{"formula": "SmThN2(10-14) surface", "sg": "R-3m", "xc": "r2SCAN meta-GGA", "WF [eV]": 1.8}
{"formula": "Li2Mg2Ag5(011) surface", "sg": "P-1", "xc": "r2SCAN meta-GGA", "WF [eV]": 3.3}
{"formula": "TiTa8(101) surface", "sg": "I4/mmm", "xc": "r2SCAN meta-GGA", "WF [eV]": 3.8}
{"formula": "AuCu3-type LuPt3(221) surface", "xc": "r2SCAN meta-GGA", "WF [eV]": 4.4}
{"formula": "HgBiSb(110) surface", "sg": "C2/m", "xc": "r2SCAN+rVV10", "WF [eV]": 4.2}
{"formula": "Ta8Ir", "sg": "I4/mmm", "case": "(411) surface", "xc": "r2SCAN meta-GGA", "WF [eV]": 4.3}
{"formula": "DyRh2P2", "sg": "P4/nmm", "case": "(112) surface", "xc": "r2SCAN meta-GGA", "WF [eV]": 4.3}
{"formula": "NaYbS2(10-14) surface", "sg": "R-3m", "xc": "r2SCAN+rVV10", "WF [eV]": 5.2}